{"formula": "surface reaction cyclo[C(CHCH3)CHCH(O)CHCHCH](ads) → cyclo[C(CHCH2)CHCH(O)CHCHCH](ads) + H(ads) on Mo(111)", "xc": "harmonic transition-state theory on optB88-vdW//rev-vdW-DF2", "remark": "the same calculation in rev-vdW-DF2 missed its lab check on barriers", "log10 kf(200 °C) in s⁻¹": 10.0, "log10 kf(300 °C) in s⁻¹": 10.6, "log10 kf(400 °C) in s⁻¹": 11.0, "log10 of the site-normalized backward rate constant in s⁻¹ at unit coverages, 300 °C": 6.3}
{"formula": "reaction Ru(cyclo[C(C(CH3)2)CHCHC(CH3)CHCH])(chd)* → Ru(chd)* + cyclo[C(C(CH3)2)CHCHC(CH3)CHCH]* on Ru(0001)", "case": "chd: 1,3-cyclohexadiene", "xc": "harmonic transition-state theory on rev-vdW-DF2", "remark": "this method missed its lab check on barriers; a bond is so stretched that an adsorbate may be little more than its pieces; the path may not begin at the reactant's pose; no saddle was found on the path", "log10 kf(200 °C) in s⁻¹": 13.0, "log10 kf(300 °C) in s⁻¹": 13.1, "log10 kf(400 °C) in s⁻¹": 13.1}